Calculated properties

YMn2Pd9 (P4/mmm), Zn substituting for Pd (site 2 of 4), 1 in 18 by MACE-MPA-0 (machine-learned potential) (remark: not the ground state) → ΔE_sub -0.9 eV